Calculated properties

Mn$_7$Ru [Im-3m, cubic] by MACE-MPA-0 (machine-learned potential) => lowest zone-center optical phonon frequency (negative if imaginary) -41.24 1/cm
ordered Ga$_{1.5}$Al$_{0.5}$NP [Pm, monoclinic] by PET-OMat-S (machine-learned potential) => lowest zone-center optical phonon frequency (negative if imaginary) 102.5 1/cm
Mn3Pt4In [I4/mmm] by MACE-MPA-0 (machine-learned potential) (remark: not the ground state) => lowest zone-center optical phonon frequency (negative if imaginary) 75.61 1/cm
C$_2$P$_2$Ta$_3$V [P-3m1, trigonal] by PET-MAD-S 1.6 (machine-learned potential) => lowest zone-center optical phonon frequency (negative if imaginary) 53.46 1/cm